DFT results

Calculations on a (001)-oriented surface of TiW (space group P2$_1$/m) (thickness t = 15.4 Å) with GGA-PBEsol yield a mean nearest-neighbor separation of 2.631 Å, a vertical distance between the film's topmost and bottommost nuclei of 13.84 Å and a shortest interatomic contact of 2.532 Å.